* TaRhP in Pnma, (001) surface, 3.6 Å film: HSE06 (remark: doubtful: it includes the strain energy of another functional's geometry) surface energy 2.4 J/m2
* Fe5Ir in Cmmm, (010) surface, 8.6 Å film: PBEsol surface energy 3.0 J/m2
* Sn3S4Se2 in R3, no. 146: rVV10 computed smallest direct gap 0.849 eV
* BaCa2Au2 in Cmc21, Rb substituting for Ba, 1 in 6: HSE06 density of states within about 0.4 eV of the Fermi level 0.558 states/eV per atom
* Ca4Zn2Al in R-3m, no. 166: PBEsol lowest optical phonon at the zone centre (negative if imaginary) 75.58 cm⁻¹
* Cs2LiFeCl6, (110)-cut slab, about 14 Å thick, with F for the outermost Cl: LDA ionization energy 6.0 eV
* Ni8In2P in P4/mmm, no. 123, antimony substitutional on phosphorus, 1 in 4: PBEsol density of states within about 0.4 eV of the Fermi level 0.895 states/eV per atom
* pseudobrookite-type Sc2TiO5, (0 0 1) slab, 15.0 Å film: HSE03 computed smallest direct gap 4.722 eV
* ordered NiGe0.25Si0.75 in Cmc21, no. 36: LDA (remark: doubtful: it includes the strain energy of another functional's geometry) formation energy -0.5 eV/atom
* La2IrPd in Fm-3m, no. 225, nickel substitutional on iridium, 1 in 8: LDA (remark: doubtful: it includes the strain energy of another functional's geometry) substitution energy 0.9 eV
* Cr2O3 in Immm, (010) surface, 7.7 Å film: PBEsol+U (remark: not the ground state) net magnetic moment 1.2 μB/atom
* BaAuZn2Ga in I4mm, Hf substituting for Ba, 1 in 5: r2SCAN density of states within about 0.4 eV of the Fermi level 0.426 states/eV per atom